Computed values

[r2SCAN+rVV10] SnLi2S3 (001) surface (space group C2/c, No. 15): surface energy per unit area = 0.6 J m-2
[r²SCAN] Ca3PdCu (space group P21/m), (001) surface: surface energy per unit area = 0.7 J m-2
[r²SCAN] ordered Mg0.25Cd0.25Zn0.5S (110) surface (space group I-42m, No. 121): surface energy per unit area = 0.6 J m-2
[r2SCAN+rVV10] BeCdSe2 (110) surface (space group Pna21, No. 33): surface energy per unit area = 0.5 J m-2